DFT results

We ran GGA-PBEsol on neutral magnesium on the gold site (Mg_{Au}) in Ag1 Au1 Mg6 (space group P4/mmm, tetragonal) (supercell size: 32 atoms) and found that its density of states within about 0.4 eV of the Fermi level is 0.359 states/eV per atom.
We ran GGA-PBEsol on a neutral arsenic vacancy (V_{As}) (site 2 of 2) in Al1 As1 Ga1 Sb1 (space group Pm, monoclinic) (supercell size: 32 atoms) and found that its mean outward shift of the defect site's first shell of neighbours is -0.182 Å and its largest shift of a host atom is 1.270 Å.
When a (1 0 0)-oriented titanium monosilicide surface (space group Cmmm, orthorhombic) (slab thickness = 10.9 Å) is calculated with LDA (remark: doubtful: it includes the strain energy of another functional's geometry), the surface energy is 1.99 J/m².
We ran GGA-PBEsol on Au1 Ge2 Pd1 Sr1 (space group F222, orthorhombic) and found that its volume is 20.2 Å³ per atom.
When Hf1 S2 Se2 Sn1 (space group P2/m, monoclinic) is calculated with r2SCAN+rVV10 (remark: doubtful: it includes the strain energy of another functional's geometry), the formation energy is -1.07 eV per atom.
We ran LDA on a neutral Co vacancy in Co3NiSi8 (space group Pm-3m) (24-atom cell, from the pure elements) and found that its formation energy is 3.12 eV.
When a (11-20)-oriented Cu1 P3 Si2 surface (space group P3m1, trigonal) (slab thickness = 5.6 Å) is calculated with GGA-PBE, the work function is 5.13 eV.
When a (0 1 0)-oriented Cl6 K5 Rb1 surface (space group C2/m, monoclinic) (slab thickness = 13.4 Å) is calculated with SevenNet-l3i5 (machine-learned potential), the surface energy is 0.25 J/m².
When a neutral nitrogen interstitial (N_{i}) in tetragonal tungsten silicide (space group I4/mmm, tetragonal) (Si-rich limit, 27-atom supercell) is calculated with rSCAN (remark: doubtful: it includes the strain energy of another functional's geometry), the formation energy is 3.07 eV.
When a (11-20)-oriented Cd1 S1 Se1 Zn1 surface (space group P3m1, trigonal) (slab thickness = 6.1 Å) is calculated with LDA, the ionization energy is 6.06 eV.
When a neutral chlorine vacancy (V_{Cl}) in potassium chloropalladite (space group P4/mmm, tetragonal) (supercell size: 28 atoms) is calculated with optB86b-vdW, the net spin moment of the cell is 0.999 μB and the largest spin moment on one atom is 0.593 μB.
We ran GGA-PBE on a neutral tin vacancy (V_{Sn}) in Ge4 Si3 Sn1 (space group R3m, rhombohedral) (supercell size: 32 atoms) (remark: doubtful) and found that its density of states within about 0.4 eV of the Fermi level is 0.205 states/eV per atom.
When B substituting for C (site 6 of 6) in SnSi5C6 (space group P3m1) (1 in 24) is calculated with SevenNet-0 (machine-learned potential), the substitution energy is 0.34 eV.
We ran PBE+D3(BJ) on a (1 1 0)-oriented copper surface (slab thickness = 13.9 Å) (remark: doubtful: it includes the strain energy of another functional's geometry) and found that its surface energy is 2.45 J/m². Measurements on Cu (Fm-3m) find a mean surface energy of 1.72 J/m² (polycrystal).
We ran AM05 on titanium orthosilicate (space group F-43m, cubic) and found that its mean electronic relative permittivity is 2.599, its long-wavelength refractive index (mean over directions) is 1.612 and its birefringence (extraordinary less ordinary index) is 0.000.
We ran GGA-PBEsol on Ge4 Pb3 Si4 Sn1 (space group Cm, monoclinic) and found that its formation energy is 0.22 eV per atom.